{"compound": "amine-functionalized monoclinic HfO2(001) bearing 3.8 bridging NH2 and 3.8 bridging OH groups per square nanometer", "system": "reaction N-H* + MoO2Cl2 → N-MoO2Cl* + HCl, 1.06 nm² supercell, gas pressure 10 Pa", "method": "transition-state theory on ωB97M-V//r2SCAN+rVV10", "remark": "not checked against measurements; the slab has a lower form", "Arrhenius activation energy of desorption of the gaseous product (250 °C) [eV]": 0.48, "log10 of the rate constant of desorption of the gaseous product in s⁻¹ (250 °C)": 11.1}
{"compound": "wz-CoO(0001) with 5.7 bridging OH nm⁻², as a model of the native oxide on cobalt", "system": "reaction O-H* + Mo(PhEt)2 → O-Mo(PhEt)(PhEt·H)* (Mo(PhEt)2 = bis(ethylbenzene)molybdenum), 1.40 nm² supercell, gas pressure 10 Pa", "method": "transition-state theory on HSE06-D3(BJ)//r2SCAN+rVV10", "remark": "r2SCAN+rVV10 missed its lab check on sticking probabilities; a lower path may exist; with estimated vibrations", "log10 of the rate constant of the reaction from the adsorbed state in s⁻¹ (250 °C)": -4.4}